Computed values

crystal; system; method; remark; Eem for hole capture at q = +1 (vertical, if radiative) [eV]; vertical absorption energy for exciting a valence band electron to the defect at charge +2 [eV]
monoclinic HfO2; Co interstitial defect (Co_i), total magnetic moment 1 μB for q = +2 and 2 μB for q = +1; HISS; "a lower electronic state was found; the host also self-traps holes; such values missed their lab check"; 2.22; 5.09